Formula, Space group, Case, Functional, Remark, Substitutional energy [eV]
hexagonal Fe2Si, "P-62m, #189", "osmium on the iron site (OsFe) (13-fold site), site fraction 1/18", PET-OMat-S (machine-learned potential), -, 0.55
monoclinic SiO2, "Cc, #9", "bromine on the oxygen site (BrO) (site 2 of 4), site fraction 1/24", PBEsol, -, 5.89
AlAsSe3, C2/m, "I substituting for Se (next to 2 Al and 1 As), 1 in 18", r2SCAN+D3(BJ)-ATM, -, 0.73
cubic PdRuP, "F-43m, #216", "cobalt on the palladium site (CoPd), site fraction 1/8", MS0, doubtful: it includes the strain energy of another functional's geometry, 0.24
tetragonal Bi2MgO6, "P4_2/mnm, #136", "antimony on the bismuth site (SbBi), site fraction 1/8", PET-MAD-S 1.6 (machine-learned potential), -, -2.39
monoclinic Zn2Si2P3As, "C2, #5", "tin on the arsenic site (SnAs), site fraction 1/4", PBEsol, -, 1.68
BaAu3Si, I4mm, "Pt substituting for Au (9-fold site), 1 in 15", PBEsol, -, -0.19
tetragonal SnIn9Mg2, "P4/mmm, #123", "calcium on the magnesium site (CaMg), site fraction 1/4", LDA, doubtful: it includes the strain energy of another functional's geometry, -1.25
AgInTe2, Pna21, "Pb substituting for In, 1 in 8", AM05, doubtful: it includes the strain energy of another functional's geometry, 0.92
tetragonal Ta3HfC4, "I4/mmm, #139", "vanadium on the tantalum site (site 1 of 2), site fraction 1/12", HSE06, doubtful: it includes the strain energy of another functional's geometry, 0.90
tetragonal AuScBa, "P4/nmm, #129", "zirconium on the scandium site (ZrSc), site fraction 1/8", r2SCAN+SOC, -, 0.51
monoclinic PtTiS2Se2, "Pm, #6", "iodine on the selenium site (ISe) (next to 1 Pt and 2 Ti), site fraction 1/8", r2SCAN+rVV10, -, 0.18